Crystal  Case  Functional  Minimum principal value of the onsite force-constant tensor Φ_ii of the iridium atom [eV/Å²]  Middle eigenvalue of the on-site force-constant matrix of Ir [eV/Å²]  Maximum principal value of the onsite force-constant tensor Φ_ii of the iridium atom [eV/Å²]
β-Si₃N₄  Ir replacing Si (IrSi), in the q = +1 charge state  r²SCAN  19.7  38.3  51.4